Simulation summary

Task: estimate the r2SCAN, for the best-conducting or the mean polarisation result for Y4ON3 (Pm-3m).
Answer: energy ħω_pl of the lowest plasma resonance (highest-conductivity or mean polarisation) 1.86 eV

Q: What does r2SCAN, for the best-conducting or the mean polarisation give for Li12Ca2La2Te3 (P4/nmm)?
A: The energy ħω_pl of the lowest plasma resonance (highest-conductivity or mean polarisation) is 2.80 eV.

Task: estimate the r2SCAN, for the best-conducting or the mean polarisation result for Li16Cu5Al11 (I-43m).
Answer: energy ħω_pl of the lowest plasma resonance (highest-conductivity or mean polarisation) 2.18 eV

Q: What does r2SCAN, for the best-conducting or the mean polarisation give for SrCa2LaIr (Cmcm) (remark: above a zero of ε1 at 3.11 eV that is too damped to count)?
A: The energy ħω_pl of the lowest plasma resonance (highest-conductivity or mean polarisation) is 8.93 eV.

Task: estimate the r2SCAN, for the best-conducting or the mean polarisation result for LaMg7Al5 (Imm2).
Answer: energy ħω_pl of the lowest plasma resonance (highest-conductivity or mean polarisation) 12.66 eV

Task: estimate the PBEsol, for the best-conducting or the mean polarisation result for Na3W2O7 (Cmc21) (wavelength: 633, thickness: 10).
Answer: energy ħω_pl of the lowest plasma resonance (highest-conductivity or mean polarisation) 1.67 eV

Task: estimate the r2SCAN, for the best-conducting or the mean polarisation result for Li4YMg12Al12 (I-43m) (remark: above a zero of ε1 at 0.71 eV that is too damped to count).
Answer: energy ħω_pl of the lowest plasma resonance (highest-conductivity or mean polarisation) 12.99 eV

Q: What does r2SCAN, for the best-conducting or the mean polarisation give for Sc4AsS3 (I4/mmm) (remark: above a zero of ε1 at 2.08 eV that is too damped to count)?
A: The energy ħω_pl of the lowest plasma resonance (highest-conductivity or mean polarisation) is 19.00 eV.

Task: estimate the PBEsol, for the best-conducting or the mean polarisation result for La4Ir6O19 (I23) (wavelength: 633, thickness: 10) (remark: above a zero of ε1 at 1.33 eV that is too damped to count).
Answer: energy ħω_pl of the lowest plasma resonance (highest-conductivity or mean polarisation) 21.08 eV

Q: What does r2SCAN, for the best-conducting or the mean polarisation give for Hf2Zr3N4 (P-3m1) (remark: above a zero of ε1 at 3.23 eV that is too damped to count)?
A: The energy ħω_pl of the lowest plasma resonance (highest-conductivity or mean polarisation) is 16.28 eV.

Q: What does r2SCAN, for the best-conducting or the mean polarisation give for Sr2Te5F2 (Cmcm)?
A: The energy ħω_pl of the lowest plasma resonance (highest-conductivity or mean polarisation) is 4.39 eV.

Task: estimate the r2SCAN+rVV10, for the best-conducting or the mean polarisation result for Li15Mg9Pd11AgSn12 (P3m1).
Answer: energy ħω_pl of the lowest plasma resonance (highest-conductivity or mean polarisation) 2.09 eV

Task: estimate the r2SCAN, for the best-conducting or the mean polarisation result for CaLaIn6 (Fm-3m).
Answer: energy ħω_pl of the lowest plasma resonance (highest-conductivity or mean polarisation) 11.63 eV

Q: What does r2SCAN+rVV10, for the best-conducting or the mean polarisation give for AlTiN2 (P4/nmm)?
A: The energy ħω_pl of the lowest plasma resonance (highest-conductivity or mean polarisation) is 2.26 eV.

Task: estimate the r2SCAN, for the best-conducting or the mean polarisation result for Ca2SmRh (P3m1) (remark: above a zero of ε1 at 1.19 eV that is too damped to count).
Answer: energy ħω_pl of the lowest plasma resonance (highest-conductivity or mean polarisation) 10.25 eV

Q: What does r2SCAN, for the best-conducting or the mean polarisation give for CaAl3 (R-3m)?
A: The energy ħω_pl of the lowest plasma resonance (highest-conductivity or mean polarisation) is 13.66 eV.